First-principles data

| Crystal | Space group | Theory | Bulk modulus B_0 [GPa] |
|---|---|---|---|
| Li2ZnGeS2Se2 | Fmm2 | SevenNet-l3i5 (machine-learned potential) | 38 |